According to r2SCAN+rVV10 shifted to the HSE06 gap, C11H13BrN2O2S2 (space group P-1) has a static refractive index n(0) of 1.95, a high-frequency relative permittivity of 3.80, an index of refraction at 589 nm of 2.12, a Δn(λ → ∞) of 0.692, a 589 nm birefringence of 1.016 and a threshold energy for direct absorption of 1 per micrometer of 2.97 eV.